DFT results

- LiTlHPO3 in No. 5: r2SCAN+rVV10 rms displacement at 298 K (Li, a) 0.151 Å, rms displacement at 298 K (Li, b) 0.127 Å, rms displacement at 298 K (Li, c) 0.127 Å, rms displacement at 298 K (Tl, a) 0.147 Å, rms displacement at 298 K (Tl, b) 0.148 Å, rms displacement at 298 K (Tl, c) 0.144 Å
- Nb2Mn3Ru in No. 5: DFT-r2SCAN mean Bader basin volume (Nb) 15.7 Å³, mean Bader basin volume (Mn) 12.9 Å³, mean Bader basin volume (Ru) 18.9 Å³
- MoTe2/MoO3 heterobilayer: r2SCAN+rVV10 (remark: unreliable, as it has next to no gap) spacing 3.04 Å
- Sc12Co6Zn in No. 204: DFT-r2SCAN magnon bandwidth 313 meV
- KCaMnBr6 in No. 163: DFT-HSE06 sizes of the largest moments within atomic spheres (Mn) 4.18 μB
- NaDyS2 in No. 166: DFT-r2SCAN strongest Raman line percent of area 69
- AuCrTe2 in No. 166: r2SCAN+SOC orbital moments (spins along c, Te) 0.025 μB, orbital moments (spins along a, Cr) 0.001 μB, orbital moments (spins along a, Te) 0.008 μB
- ilmenite-type CuVO3 in No. 148, vanadium-on-copper antisite defect: r2SCAN with HSE06 band edges (remark: further charges may be stable) transition level above valence band (+4/+2) 0.54 eV, transition level below conduction band (+4/+2) 0.91 eV, transition level above valence band (+2/+1) 0.99 eV, transition level below conduction band (+2/+1) 0.47 eV, transition level above valence band (+1/0) 1.10 eV, transition level below conduction band (+1/0) 0.35 eV
- V4FeGaC2 in P-6m2: r2SCAN+SOC orbital moments (spins along c, Fe) 0.040 μB
- LaCu7O12 in No. 204, at 600 K: DFT-r2SCAN frequency below which heat is carried (50%) 72 cm-1, frequency below which heat is carried (90%) 209 cm-1
- Sc2AuZn2 in No. 107, Au-197 Mossbauer data: DFT-r2SCAN quadrupole splitting (Au) -1.78 mm/s, field gradient Vzz (Au) -16.8 ×10²¹ V/m², field gradient's asymmetry (Au) 0.00
- Ba2RhSn in No. 160: r2SCAN+rVV10 field gradient Vzz (Rh) 9.76 ×10²¹ V/m², field gradient's asymmetry (Rh) 0.09, field gradient Vzz (Sn) 14.4 ×10²¹ V/m², field gradient's asymmetry (Sn) 0.04
- CdIn4Sb4Se in No. 160, free holes: HSE06+SOC highest power factor over relaxation time (300 K) 2.5 ×10¹⁰ W/(m K² s), highest power factor over relaxation time (600 K) 7.3 ×10¹⁰ W/(m K² s), highest power factor over relaxation time (900 K) 14 ×10¹⁰ W/(m K² s)
- Ga2Al2As2O9 in Pbam, Ge on As's site, in the growth that favours it most: r2SCAN with HSE06 band edges formation energy with Fermi level at valence band top (charge +1) 0.39 eV
- α-Ga4GeO8, aluminum at the germanium position, in the growth that favours it most: r2SCAN with HSE06 band edges formation energy with Fermi level at valence band top (charge +1) 1.46 eV, formation energy with Fermi level at valence band top (charge 0) 1.59 eV, formation energy with Fermi level at valence band top (charge -1) 3.05 eV
- Cu2AlBS4 in No. 82: DFT-r2SCAN powder d 5.55 pm/V, largest d with pump and harmonic polarised alike 7.58 pm/V
- Sr6Al7O16F in I-42d, Si on Al's site, site 16e at 0.02 0.73 0.39, in the growth that favours it most: r2SCAN with HSE06 band edges formation energy with Fermi level in mid gap -0.82 eV
- Al0.5In0.5P/Ga0.75In0.25P heterojunction (substrate: GaAs(110)): HSE06+SOC electron barrier from the first layer into the second -0.011 eV
- NiPd9Pt2 in No. 123: r2SCAN+SOC magnetic anisotropy constant 0.80 MJ/m³, magnetic anisotropy energy 0.88 meV per magnetic atom, magnetic anisotropy field 5.9 T, magnetic hardness parameter 2.92, bound on the energy product 23 kJ/m³
- Fd-3m YIr2(111) on Pbcn W2C(010): r2SCAN+rVV10 (remark: the work of separation and contact potential missed their lab checks) contact potential -0.44 eV
- GeO2 in I-4m2, at 600 K: DFT-r2SCAN median speed (heat carriers along the worst direction) 1.8 km/s
- BaNbSbO6 in No. 163, tungsten at the niobium position: r2SCAN with HSE06 band edges transition level above valence band (+1/0) 3.40 eV, transition level below conduction band (+1/0) 0.81 eV, transition level above valence band (0/-1) 3.90 eV, transition level below conduction band (0/-1) 0.31 eV
- Ga2Te2Se in No. 9: r2SCAN+rVV10 and r2SCAN electron polaron mass 0.32 m_e, hole polaron mass 0.75 m_e
- Nb2FeAu in No. 123: DFT-r2SCAN field gradient Vzz (Au) -13.3 ×10²¹ V/m², field gradient's asymmetry (Au) 0.18, quadrupole coupling size (Au) 175 MHz, highest NQR line (Au) 88.2 MHz